At the r2SCAN+rVV10 level, a free-standing (001) slab of antipolar orthorhombic (Pbca) Hf0.5Zr0.5O2 with 6 cation layers (indexed on a 10.0 × 5.2 × 5.1 Å cell, Hf and Zr in alternate planes, with 2 HF taken up on each face per 53 Å² cell) (remark: not checked against measurements) shows a surface stress σs parallel to the 5.24 Å side of the cell (+ tensile, − compressive) of 0.27 N/m, a surface stress f⊥ (perpendicular to the 5.24 Å cell edge, positive for tension) of 0.57 N/m and an absolute shear surface stress along the 5.24 Å lattice vector of 0.00 N/m.